Within LAK on r²SCAN geometries, CdTe (F-43m) with In replacing 3.12% of the Cd atoms (4.5×10²⁰ cm⁻³) (periodically arranged neutral impurities, cell dimensions from r2SCAN+rVV10 for the undoped crystal, no spin-orbit interaction) (remark: not checked against measurements; its carriers are neither clearly free nor bound; the conduction band edge is ill-defined) is found to have an energy change from undoped to doped crystal for the lowest majority-spin sublevel of the conduction band minimum of -0.238 eV, a percentage spectral weight in the lowest-lying majority-spin level of the split conduction band bottom of 71 %, a shift of the second-lowest majority-spin component of the split CBM relative to the undoped CBM of 0.349 eV and a spectral weight of the second-lowest component of the split conduction band edge, spin majority of 28 %.

Within LAK on r²SCAN geometries, InGaZnO4:Pb (R3m, 25% substitution on the In site, [Pb] = 3.1×10²¹ cm⁻³) (crystal with separate Ga and Zn layers, neutral dopants in a periodic supercell, undoped r2SCAN lattice parameters, without SOC) (remark: not checked against measurements; its carriers are neither clearly free nor bound; the conduction band edge is ill-defined) is found to have an energy change from undoped to doped crystal for the lowest majority-spin sublevel of the conduction band minimum of -1.218 eV, a percentage spectral weight in the lowest-lying majority-spin level of the split conduction band bottom of 60 %, a shift of the second-lowest majority-spin component of the split CBM relative to the undoped CBM of 1.099 eV and a spectral weight of the second-lowest component of the split conduction band edge, spin majority of 38 %.

AlP (F-43m) with Se replacing 1.56% of the P atoms (3.8×10²⁰ cm⁻³) (periodically repeated neutral dopants, lattice constants fixed at the undoped r2SCAN values, no SOC) was studied in TASK on r²SCAN geometries (remark: not checked against measurements), where its shift of the lowest split CBM level upon doping equals -0.129 eV, its CB-edge spectral weight in the lowest split level equals 33 %, its shift with doping of the next-to-lowest level of the split conduction band minimum (CBM) equals -0.007 eV and its spectral weight carried by the second-lowest level arising from the conduction-band-edge splitting equals 67 %.

AlAs (F-43m) with Se on 6.25% of the As sites (1.4×10²¹ cm⁻³) (periodic array of neutral dopants, at the undoped r2SCAN lattice, no spin-orbit coupling) was studied in DFT (r2SCAN) (remark: not checked against measurements), where its shift of the lowest split CBM level upon doping equals -0.201 eV, its CB-edge spectral weight in the lowest split level equals 32 %, its shift with doping of the next-to-lowest level of the split conduction band minimum (CBM) equals 0.002 eV and its spectral weight carried by the second-lowest level arising from the conduction-band-edge splitting equals 67 %.